DFT results

formula; symmetry; theory; result
Sc5MgAu4; P4/mmm; r2SCAN; resistivity times mean free path along worst axis 17.4 ×10⁻¹⁶ Ω m²
Hf(H2PO4)(PO4)·2H2O; P21; r2SCAN+rVV10; density 3.20 g/cm³
Li₃MnV₂S₆; C2/m, #12; r2SCAN; calculated whole band gap of the insulating spin 1.63 eV
CaMgAg₄In₂; R3̄m, #166; r2SCAN; "permittivity at 633 nm (ε1) -16; permittivity at 633 nm (ε2) 22"